CsCdP3O6 (R3) was studied in LDA (remark: doubtful: it includes the strain energy of another functional's geometry), where its formation energy equals -1.91 eV/atom. Within LDA, Hf2VWC4 (C2/m) (remark: doubtful: it includes the strain energy of another functional's geometry) is found to have a formation energy of -0.61 eV/atom. Hf3Ga3Al2 (Pmmm) was studied in mBEEF, where its formation energy equals -0.47 eV/atom. Within HSE06, Ta3W4 (I4/mmm) is found to have a formation energy of -0.11 eV/atom. Within HSE06, Pd4AuNiSn4 (Pm) is found to have a formation energy of -0.47 eV/atom. Within LDA, SrMn2Te3 (P-3m1) (remark: not the ground state; doubtful: it includes the strain energy of another functional's geometry) is found to have a formation energy of -0.22 eV/atom. Within SevenNet-0 (machine-learned potential), SrCaCu2F8 (I422) is found to have a formation energy of -2.72 eV/atom. Within vdW-DF-cx, Ti2IrRhCo2Al2 (P-4m2) (remark: doubtful: it includes the strain energy of another functional's geometry) is found to have a formation energy of -0.82 eV/atom. Within r2SCAN+SOC, Hf2In2C (R-3m) is found to have a formation energy of -0.65 eV/atom. Zr3N4 (R-3m) was studied in r2SCAN, where its formation energy equals -1.81 eV/atom. MgPb2S2Se (I4mm) was studied in LDA (remark: doubtful: it includes the strain energy of another functional's geometry), where its formation energy equals -0.79 eV/atom. Within PBEsol, AgCu7 (Fm-3m) is found to have a formation energy of 0.06 eV/atom.